DFT results

1. boron nitride in F-43m, O on the N site, net charge +1 per defect, number density 1 x 10^20/cm^3, scattering by free charge carriers excluded: PBEsol (partly with r²SCAN force constants) + T-matrix and Boltzmann transport (remark: the same calculation in r2SCAN missed its lab check on dopants that give free carriers; the defect's scattering is probably a little low) κ<sub>lat</sub>(200 K) 1460 W m⁻¹ K⁻¹, κ<sub>lat</sub>(400 K) 519 W m⁻¹ K⁻¹, κ<sub>lat</sub>(600 K) 371 W m⁻¹ K⁻¹
2. cubic boron monophosphide, In on the B site, neutral defects at 1e20 cm⁻³: r²SCAN + T-matrix and Boltzmann transport (remark: this method missed its lab check) κ<sub>lat</sub>(200 K) 192 W m⁻¹ K⁻¹, κ<sub>lat</sub>(400 K) 109 W m⁻¹ K⁻¹, κ<sub>lat</sub>(600 K) 81.6 W m⁻¹ K⁻¹